First-principles data

[DFT (r2SCAN)] BCa2ClN2 (space group #62): highest polar longitudinal frequency = 1791 cm-1
[DFT (r2SCAN)] rhombohedral AlBiO3 (space group #161) (remark: without LO-TO splitting): top optical phonon = 743 cm⁻¹